First-principles data

Within r²SCAN, an O atom (bonded to 2 In, 1 Ga and 1 Zn; 3.35 Å from the defect) at an O vacancy (charge +2; the missing O was bonded to 1 In, 1 Ga and 1 Zn; nearest metals Zn at 2.0 Å, In at 2.3 Å, Ga at 2.5 Å, Zn at 3.1 Å and In at 3.3 Å) in a-InGaZnO4 (cooling rate 270 K/ps) (remark: not checked against measurements; a learned potential made the glass; without the cell's charged background, about 0.2 eV higher per unit of positive charge; with the core hole its sign may differ) is found to have an initial-state O 1s binding-energy shift (relative to its element's mean in the defect-free film) of -0.04 eV and an initial-state O 1s binding-energy shift (relative to the same atom without the defect) of 0.04 eV.
Within r²SCAN, an O atom (bonded to 2 In and 1 Ga; 3.16 Å from the defect) at an O vacancy (charge 0; the missing O was bonded to 2 Ga and 1 Zn; nearest metals Zn at 1.6 Å, Ga at 1.6 Å, Ga at 1.6 Å, Ga at 3.1 Å and Ga at 3.3 Å) in amorphous In-Ga-Zn oxide (In:Ga:Zn = 1:2:1) (remark: not checked against measurements; a learned potential made the glass; with the core hole its sign may differ) is found to have an initial-state O 1s binding-energy shift (relative to its element's mean in the defect-free film) of 0.02 eV and an initial-state O 1s binding-energy shift (relative to the same atom without the defect) of -0.16 eV.
An O atom (bonded to 1 Ga and 3 Zn; 3.04 Å from the defect) at an O vacancy (charge 0; the missing O was bonded to 1 Ga and 2 Zn; nearest metals Ga at 1.5 Å, Zn at 1.7 Å, Zn at 1.7 Å, Zn at 3.4 Å and Zn at 3.4 Å) in amorphous indium gallium zinc oxide with an atomic ratio of In:Ga:Zn = 1:1:4 was studied in r²SCAN (remark: not checked against measurements; a learned potential made the glass; with the core hole its sign may differ), where its initial-state O 1s binding-energy shift (relative to its element's mean in the defect-free film) equals 0.25 eV and its initial-state O 1s binding-energy shift (relative to the same atom without the defect) equals -0.02 eV.
Within r²SCAN, an O atom (bonded to 3 Ga; 2.16 Å from the defect) at interstitial H (charge +1; as a hydroxyl; nearest metals Ga at 2.3 Å, Ga at 2.6 Å, Ga at 2.7 Å, Ga at 2.8 Å and Ga at 2.9 Å) in amorphous Ga2O3 (a-Ga2O3) (remark: not checked against measurements; a learned potential made the glass; includes a lasting rearrangement of the glass; without the cell's charged background, about 0.2 eV higher per unit of positive charge; with the core hole its sign may differ) is found to have an initial-state O 1s binding-energy shift (relative to its element's mean in the defect-free film) of 0.74 eV and an initial-state O 1s binding-energy shift (relative to the same atom without the defect) of 0.31 eV.
Within r²SCAN, an O atom (bonded to 4 In; 3.41 Å from the defect) at an O vacancy holding one H (charge +1; as H on metal; the missing O was bonded to 3 In and 1 Ga; nearest metals Ga at 1.8 Å, In at 2.3 Å, In at 2.4 Å, In at 2.8 Å and In at 3.7 Å) in amorphous In-Ga mixed oxide with a molar In-to-Ga ratio of 3:1 (remark: not checked against measurements; a learned potential made the glass; without the cell's charged background, about 0.2 eV higher per unit of positive charge; with the core hole its sign may differ) is found to have an initial-state O 1s binding-energy shift (relative to its element's mean in the defect-free film) of 0.01 eV and an initial-state O 1s binding-energy shift (relative to the same atom without the defect) of 0.07 eV.
Within r²SCAN, an O atom (bonded to 1 In and 2 Zn; 1.71 Å from the defect) at interstitial H (charge -1; as a hydroxyl; nearest metals In at 2.6 Å, Zn at 2.7 Å, In at 2.7 Å, In at 2.7 Å and Zn at 2.8 Å) in amorphous In-Zn mixed oxide with a molar In-to-Zn ratio of 2:1 (remark: not checked against measurements; a learned potential made the glass; it may ionize in a larger cell; metals trap two of the electrons, and in HSE06 such forms are almost never as stable as charge +1; without the cell's charged background, about 0.2 eV higher per unit of positive charge; with the core hole its sign may differ) is found to have an initial-state O 1s binding-energy shift (relative to its element's mean in the defect-free film) of -0.29 eV and an initial-state O 1s binding-energy shift (relative to the same atom without the defect) of 0.12 eV.
Within r²SCAN, an O atom (bonded to 4 In and 1 Ga; to 3 In and 1 Ga without the defect; 2.93 Å from the defect) at interstitial H (charge -1; as H on metal; nearest metals In at 1.8 Å, Ga at 1.8 Å, In at 3.1 Å, Ga at 3.1 Å and In at 3.4 Å) in amorphous indium gallium zinc oxide with an atomic ratio of In:Ga:Zn = 3:1:1 (remark: not checked against measurements; a learned potential made the glass; usually not the lowest form at this charge; without the cell's charged background, about 0.2 eV higher per unit of positive charge; with the core hole its sign may differ) is found to have an initial-state O 1s binding-energy shift (relative to its element's mean in the defect-free film) of -0.08 eV and an initial-state O 1s binding-energy shift (relative to the same atom without the defect) of -0.07 eV.
Within r²SCAN, an O atom (bonded to 1 In, 2 Ga and 1 Zn; 3.07 Å from the defect) at an O vacancy holding one H (charge +1; as H on metal; the missing O was bonded to 2 In and 2 Ga; nearest metals Ga at 1.8 Å, Ga at 2.1 Å, In at 2.5 Å, In at 2.5 Å and Zn at 3.2 Å) in amorphous indium gallium zinc oxide with an atomic ratio of In:Ga:Zn = 4:2:3 (remark: not checked against measurements; a learned potential made the glass; without the cell's charged background, about 0.2 eV higher per unit of positive charge; with the core hole its sign may differ) is found to have an initial-state O 1s binding-energy shift (relative to its element's mean in the defect-free film) of 0.43 eV and an initial-state O 1s binding-energy shift (relative to the same atom without the defect) of 0.00 eV.
An O atom (bonded to 2 In, 1 Ga and 1 Zn; to 2 In and 1 Ga without the defect; 3.43 Å from the defect) at an O vacancy (charge +2; the missing O was bonded to 3 In and 1 Zn; nearest metals In at 2.1 Å, In at 2.2 Å, Zn at 2.4 Å, In at 2.8 Å and Zn at 3.5 Å) in amorphous indium gallium zinc oxide with an atomic ratio of In:Ga:Zn = 1:1:2 was studied in r²SCAN (remark: not checked against measurements; a learned potential made the glass; includes a lasting rearrangement of the glass; without the cell's charged background, about 0.2 eV higher per unit of positive charge; with the core hole its sign may differ), where its initial-state O 1s binding-energy shift (relative to its element's mean in the defect-free film) equals 0.15 eV and its initial-state O 1s binding-energy shift (relative to the same atom without the defect) equals -0.14 eV.
Within r²SCAN, an O atom (bonded to 3 In; 2.54 Å from the defect) at an O vacancy holding two H (charge +2; as one H on metal and a hydroxyl; the missing O was bonded to 4 In; nearest metals In at 2.1 Å, In at 2.5 Å, In at 2.8 Å, In at 2.9 Å and In at 3.5 Å) in amorphous In2O3 (a-In2O3) (remark: not checked against measurements; a learned potential made the glass; without the cell's charged background, about 0.2 eV higher per unit of positive charge; with the core hole its sign may differ) is found to have an initial-state O 1s binding-energy shift (relative to its element's mean in the defect-free film) of -0.02 eV and an initial-state O 1s binding-energy shift (relative to the same atom without the defect) of 0.14 eV.
An O atom (neighbours In at 2.07 Å (which has 5 O), In at 2.15 Å (6 O), In at 2.19 Å (6 O)) in amorphous indium gallium zinc oxide with an atomic ratio of In:Ga:Zn = 10:1:1 (no defects, quench #2) was studied in r²SCAN (remark: not checked against measurements; a learned potential made the glass), where its initial-state O 1s binding-energy shift (relative to its element's mean in the defect-free film) equals -0.44 eV.
An O atom (bonded to 1 Ga and 2 Zn; 3.26 Å from the defect) at interstitial H (charge -1; as a hydroxyl; nearest metals Ga at 2.3 Å, Zn at 2.4 Å, Zn at 2.5 Å, Zn at 2.6 Å and Zn at 2.6 Å) in amorphous indium gallium zinc oxide with an atomic ratio of In:Ga:Zn = 1:3:6 was studied in r²SCAN (remark: not checked against measurements; a learned potential made the glass; metals trap two of the electrons, and in HSE06 such forms are almost never as stable as charge +1; includes a lasting rearrangement of the glass; without the cell's charged background, about 0.2 eV higher per unit of positive charge; with the core hole its sign may differ), where its initial-state O 1s binding-energy shift (relative to its element's mean in the defect-free film) equals -0.33 eV and its initial-state O 1s binding-energy shift (relative to the same atom without the defect) equals -0.33 eV.